Simulation summary

| formula | system | theory | remark | Bader charge on the attacked S atom [e] | net Bader charge on the departing S [e] | partial charge (Bader) on the molecule's F [e] | QTAIM charge of the transferred H atom [e] |
|---|---|---|---|---|---|---|---|
| non-crystalline GeS<sub>2</sub> | reaction S-S + HF → S-F + H-S of one molecule with one S-S bond, at one 2.05 Å bond picked as typical, with the attacked S bonded to 1 S and 1 Ge, and the leaving S to 2 S at an angle of 107° to the bond, with the molecule beside it, before it reacts | r2SCAN+rVV10 | a learned potential made the glass | -0.34 | 0.02 | -0.80 | 0.73 |